Calculated properties

Within r²SCAN+rVV10, the reaction O-Ru(EtCp)* + H2 → O-RuH* + EtCpH (co-reactant's ligand exchange; following O-H* + Ru(EtCp)(dmpd) → O-Ru(EtCp)* + Hdmpd; the grafted Ru is bonded to one O and one OH of the surface; dmpd = 2,4-dimethylpentadienyl) on silanol-terminated SiO2(101) in the α-cristobalite structure, αOH = 4.9 OH/nm² (single silanols only) (1.63 nm² cell) (remark: the reference surface relaxed to a lower form; the saddle covers only part of the step) is found to have a H-C distance at the transition state (a bond that the reaction forms) of 2.50 Å, a Ru-H distance at the transition state (a bond that the reaction forms) of 1.61 Å, a H-H distance at the transition state (a bond that the reaction breaks) of 1.31 Å, a Ru-C distance at the transition state (a bond that the reaction breaks, shortest of 5) of 2.10 Å, a Ru-C distance at the transition state (a bond that the reaction breaks, longest of 5) of 2.31 Å and a lower bound on the transition state's imaginary frequency of 269 cm-1.